According to r2SCAN+SOC, a NbRb2Cl6(111) slab in Fm-3m (23.0-Å-thick slab) has a workfunction of 3.96 eV.

According to HSE06, the (110) surface of MgHfNiZn in F-43m (4.4 Å film) has a workfunction of 4.06 eV.